Within r²SCAN, N-site As paired with N-site P (As_{N}–P_{N}) in hexagonal GaN (charge 0, C1 symmetry, local vibrational mode: the highest of 3, mainly a stretch of Ga-P, in a phonon gap) is found to have a share of the mode's kinetic energy (on the defect's P) of 0.74, a share of the mode's kinetic energy (on a Ga 2.18 Å from the defect's P) of 0.14, a share of the mode's kinetic energy (on a Ga 2.21 Å from the defect's P) of 0.04, a share of the mode's kinetic energy (on a Ga 2.20 Å from the defect's P) of 0.03 and an angle of the motion from the c axis (for the defect's P) of 57 degrees.